First-principles data

orthorhombic KZnAuTe2 in Cmme, #67 was studied in r2SCAN+rVV10, where its formation energy per atom equals -0.58 eV atom⁻¹.
tetragonal CuGa2Se4 in P-42m, #111 was studied in DFT-r2SCAN, where its formation energy per atom equals -0.54 eV atom⁻¹.
Within DFT-r2SCAN, trigonal LaNdCu2O4 in P-3m1, #164 is found to have a formation energy per atom of -2.46 eV atom⁻¹.
cubic TaNi4Au in F-43m, #216 was studied in DFT-r2SCAN, where its formation energy per atom equals -0.24 eV atom⁻¹.
Within DFT-r2SCAN, Y6C3SeS2 in C2/m is found to have a formation energy per atom of -1.49 eV atom⁻¹.
Within DFT-r2SCAN, orthorhombic V12MnGa3 in Pmmm, #47 is found to have a formation energy per atom of -0.21 eV atom⁻¹.
KCe2CuSe4 in Cmcm was studied in r2SCAN+rVV10, where its formation energy per atom equals -1.75 eV atom⁻¹.
monoclinic Tl3Er2ScTe6 in C2/m, #12 was studied in r2SCAN+rVV10, where its formation energy per atom equals -1.17 eV atom⁻¹.
orthorhombic SrAuGa3 in Cmcm, #63 was studied in DFT-r2SCAN, where its formation energy per atom equals -0.59 eV atom⁻¹.
Within DFT-r2SCAN, tetragonal La2Ni4P3 in I-4m2, #119 is found to have a formation energy per atom of -1.01 eV atom⁻¹.
Within DFT-r2SCAN, monoclinic Ca3Au3Ge in C2/m, #12 is found to have a formation energy per atom of -0.77 eV atom⁻¹.
monoclinic C8H4O4Sn in C2, #5 was studied in r2SCAN+rVV10, where its formation energy per atom equals -0.49 eV atom⁻¹.
Within DFT-r2SCAN, tetragonal TiNiRh2 in P4/mmm, #123 is found to have a formation energy per atom of -0.61 eV atom⁻¹.
Ag6Ga8Sn in R-3 was studied in DFT-r2SCAN, where its formation energy per atom equals 0.08 eV atom⁻¹.
Within r2SCAN+U+rVV10, orthorhombic Rb2CrBr2Cl2 in Cmce, #64 is found to have a formation energy per atom of -1.76 eV atom⁻¹.
Within r2SCAN+rVV10, monoclinic C13H13N3O2 in P21, #4 is found to have a formation energy per atom of -0.07 eV atom⁻¹.